1. orthorhombic NiPt2Pd3Fe2 (Amm2, No. 38), uniaxial strain ε = -4.5% along [010]: DFT-PBEsol lattice parameter a 2.685 angstrom, b 5.131 angstrom, c 15.41 angstrom, D_calc 13.76 g/cc, mean nearest-neighbour distance 2.529 angstrom, shortest Fe–neighbor distance in the first coordination shell 2.461 angstrom
2. FeWO4Cl (Pmmn), spins up-down-up-down: LDA+U net magnetic moment μ 0.00 μB per atom
3. NbVO4 (Pmc21): PBEsol+SOC mean density of states in a window of roughly ±0.4 eV centred on E_F 0.552 states/eV per atom, highest spin moment of any atom 1.598 μ_B, maximum absolute local orbital moment 0.037 μ_B
4. V3FeCP2 (P-62m): DFT-PBE atomic volume 11.4 Å3/atom
5. Y4AuZn (P4/mmm), -1.2% biaxial strain in the (001) plane: AM05 mean density of states in a window of roughly ±0.2 eV centred on E_F 1.396 states/eV per atom
6. hexagonal Zr3MgC2 (P6_3/mmc, No. 194): DFT-HSE06 mean density of states in a window of roughly ±0.4 eV centred on E_F 0.394 states/eV per atom
7. InB3N2P2 (Pm): DFT-HSE06 (remark: doubtful: it includes the strain energy of another functional's geometry) E_f -0.15 eV/atom
8. cubic NiSrO3: DFT-HSE06 (remark: doubtful) E_f -1.52 eV/atom